When BP (F-43m) with C on 1.56% of the P sites (6.7×10²⁰ cm⁻³) (periodic array of neutral dopants, at the undoped r2SCAN lattice, no spin-orbit coupling) is calculated with TASK on r2SCAN geometries (remark: not checked against measurements), the E_VBM − EF of the pure host at equal hole concentration with a homogeneous compensating background charge is 0.260 eV. When 2H-phase WS2 (P63/mmc) with 1% Sb-for-S substitution (dopant concentration 3.7×10²⁰ cm⁻³) (bulk layered material, ordered neutral dopants, lattice constants fixed at pristine r2SCAN+rVV10 values, SOC neglected) is calculated with TASK on r2SCAN+rVV10 geometries (remark: not checked against measurements), the EV − EF is 0.258 eV and the conduction band edge energy measured from the Fermi level is 1.585 eV. We ran LAK on r2SCAN geometries on SiC (polytype 3C, space group F-43m, dopant Be, Si-site dopant occupancy 6.25%, concentration 3.0×10²¹ cm⁻³) (neutral dopant in a -43m configuration, repeated periodically, cell clamped at the dopant-free r2SCAN lattice, SO coupling ignored) (remark: not checked against measurements; another form is close in energy, and other methods may prefer it; the band is ill-defined at some k-points; the Fermi level is uncertain) and found that its EV − EF is 0.433 eV and its conduction band edge energy measured from the Fermi level is 2.523 eV. We ran TASK on r2SCAN+rVV10 geometries on 2H-phase WS2 (P63/mmc) with 2.08% Sb-for-S substitution (dopant concentration 7.7×10²⁰ cm⁻³) (bulk layered material, ordered neutral dopants, lattice constants fixed at pristine r2SCAN+rVV10 values, SOC neglected) (remark: not checked against measurements) and found that its hole Fermi energy Ev − EF of the undoped host at equal hole density in the rigid-band approximation is 0.441 eV and its density of states at the Fermi energy for a rigid-band model of the pristine host with equal hole density is 3e+21 per eV per cm³. When InAlP2 (P-4m2) with Cd on 12.5% of the In sites (1.4×10²¹ cm⁻³) (ordered alloy, periodic array of neutral dopants, at the undoped r2SCAN lattice, no spin-orbit coupling) is calculated with HSE06 on r2SCAN geometries (remark: not checked against measurements), the hole Fermi energy Ev − EF of the undoped host at equal hole density in the rigid-band approximation is 0.306 eV and the density of states at the Fermi energy for a rigid-band model of the pristine host with equal hole density is 9e+21 per eV per cm³. We ran DFT-r2SCAN on F-43m InSb containing 4.5×10²⁰ cm⁻³ of Mg_In defects (3.12% of In sites) (periodically repeated neutral impurity, at the pure host's r2SCAN+rVV10 lattice constants, SOC not included) (remark: not checked against measurements) and found that its E_VBM − EF of the pure host at equal hole concentration with a homogeneous compensating background charge is 0.199 eV. When the F-43m phase of SiGe with Be-for-Si substitution at 6.25% of the Si positions (doping level 1.5×10²¹ cm⁻³) (periodically doped ordered alloy, neutral impurities, r2SCAN cell parameters from before doping, excluding SOC) is calculated with DFT-r2SCAN (remark: not checked against measurements), the hole Fermi energy Ev − EF of the undoped host at equal hole density in the rigid-band approximation is 0.673 eV and the density of states at the Fermi energy for a rigid-band model of the pristine host with equal hole density is 7.8e+21 per eV per cm³. We ran LAK on r2SCAN geometries on Be-doped GaAlAs2 (P-4m2, 3.12% of Ga sites substituted, 3.4×10²⁰ cm⁻³) (periodically doped ordered alloy, neutral impurities, r2SCAN cell parameters from before doping, excluding SOC) (remark: not checked against measurements) and found that its E_VBM − EF of the pure host at equal hole concentration with a homogeneous compensating background charge is 0.120 eV.